zinc-blende CdTe, (110) surface plane, 9.4 Å slab
functional: RPBE+D3
theoretical band gap Eg: 1.55 eV
measured: bulk CdTe (cubic, F-43m): band gap = 1.45 eV

Sr2NF in R-3m, (11-20) surface, 7.6 Å film
functional: PBE0@PBE
theoretical band gap Eg: 2.10 eV

trigonal Sc₆Ga₂BAl₃N₁₂ in P31m
functional: B3LYP
theoretical band gap Eg: 3.89 eV

cubic CsO₄Cl in F-43m, (001) surface plane, 8.1 Å slab
functional: GGA-PBEsol
theoretical band gap Eg: 5.61 eV